Simulation summary

| crystal | space group | system | measured | theory | remark | result |
|---|---|---|---|---|---|---|
| Cr3Si-type Mo3Os | - | (001) plane strained biaxially by +2.4% | - | GGA-PBE | - | DOS near EF (about ±0.2 eV) 1.059 states/eV per atom; strain energy 30.22 meV/atom; direction-averaged in-plane stress σip (positive for tension) 12.26 GPa |
| Ca5O7Zn2 | #12 | - | - | GGA-PBEsol | - | average of the 6 shortest interatomic distances from the Ca site 2.348 Å |
| InSb | #59 | uniaxial strain ε = -2.25% along [100] | - | GGA-PBEsol | doubtful | average vF 10.22 10⁵ m/s |
| MoPb2 | #180 | - | - | LDA | - | bulk elastic modulus 115 GPa |
| IK | #225 | at a pressure of 6 GPa | IK (rocksalt, Fm-3m) at ambient pressure: band gap 6.0 eV | GW (G0W0@PBE) | - | calculated minimum vertical band gap 6.542 eV |
| NbO6Zr2 | #71 | - | - | GGA-PBE | - | bulk elastic modulus 244 GPa |
| ordered Hf0.25Zr0.75O2 | #121 | [110] axis strained by +1.5%, remaining dimensions unchanged | - | GGA-PBEsol | - | strain energy 2.605 meV/atom; axial stress under uniaxial loading (tensile positive) 5.447 GPa |
| CdCs2O6SSe | #160 | at a pressure of 1.5 GPa | - | LAK | - | mean atomic volume 17.9 A^3/atom |